According to r2SCAN, MnCo2Ru3 (Amm2) has a density of states within about 0.4 eV of the Fermi level of 1.091 states/eV per atom.

At the r²SCAN+rVV10 level, the Zn_Ge defect (site 2 of 3) in trigonal IrGe4 (P3121) (1 out of 24) shows a density of states within about 0.4 eV of the Fermi level of 0.263 states/eV per atom.

According to BEEF-vdW, the In_Mg defect in tetragonal MgV2O4 (I41/amd) (1 out of 4) (remark: not the ground state) has a density of states within about 0.4 eV of the Fermi level of 0.556 states/eV per atom, a spin polarisation near the Fermi level of 93.01 %, a net spin moment of the cell of 17 μB and a largest spin moment on one atom of 1.980 μB.

According to r2SCAN, PdNiAu2Sn4 (P2/m) has a density of states within about 0.4 eV of the Fermi level of 0.388 states/eV per atom.

At the LDA level, alpha′-Ag3In (Pm-3m) shows a density of states within about 0.4 eV of the Fermi level of 0.302 states/eV per atom.

According to LDA, the neutral V_Ni defect in hexagonal TiNiSi (P-62m) (27 atoms per supercell) has a density of states within about 0.4 eV of the Fermi level of 0.721 states/eV per atom.

According to optB88-vdW, trigonal Sc3CoAl3Sn2 (P31m) has a density of states within about 0.4 eV of the Fermi level of 0.475 states/eV per atom.

At the PBEsol level, Rh substituting for Co in Fe2CoPt2Ni3 (P4mm) (1 in 4) shows a density of states within about 0.4 eV of the Fermi level of 0.924 states/eV per atom, a spin polarisation near the Fermi level of -47.75 %, a net spin moment of the cell of 39.76 μB and a largest spin moment on one atom of 2.979 μB.